{"formula": "trigonal Fe2O9Sr3Ti", "sg": "P-3m1", "case": "neutral Sr vacancy (site 1 of 2), 45 atoms/cell", "xc": "r²SCAN", "remark": "doubtful", "spin polarisation near the Fermi level [%]": 25.95}
{"formula": "tetragonal FePt5(1 1 0) slab", "sg": "P4/mmm", "case": "slab thickness = 7.7 Å", "xc": "r²SCAN", "spin polarisation near the Fermi level [%]": -15.53, "largest spin moment on one atom [μB]": 3.554}
{"formula": "tetragonal FeNiZn2(1 1 0) slab", "sg": "P4/mmm", "case": "slab thickness = 3.7 Å", "xc": "LDA", "remark": "doubtful", "spin polarisation near the Fermi level [%]": -29.27}
{"formula": "tetragonal Co4CrGa3", "sg": "P4/mmm", "xc": "PBEsol", "remark": "doubtful: the average over energy may be far from the value at the Fermi level itself, and can even change the other way", "spin polarisation near the Fermi level [%]": 44.08}
{"formula": "hexagonal Ca5Ir3O12", "sg": "P-62m", "case": "Mn substitutional on Ir, on 1 of 6 sublattice sites", "xc": "HSE06", "spin polarisation near the Fermi level [%]": 78.84, "net spin moment of the cell [μB]": 2, "largest spin moment on one atom [μB]": 2.849}
{"formula": "RbWCl6", "sg": "R-3m", "case": "Mn substituting for W, 1 in 4", "xc": "r²SCAN+rVV10", "spin polarisation near the Fermi level [%]": 83.68, "net spin moment of the cell [μB]": 5, "largest spin moment on one atom [μB]": 3.009}
{"formula": "FeRhCu2", "sg": "I-4m2", "case": "(100) surface, 3.7 Å film", "xc": "PBEsol", "remark": "doubtful", "spin polarisation near the Fermi level [%]": 15.51}
{"formula": "FePd3Cu", "sg": "Cmcm", "case": "(110) surface, 7.6 Å film", "xc": "r²SCAN+rVV10", "remark": "doubtful", "spin polarisation near the Fermi level [%]": -37.91}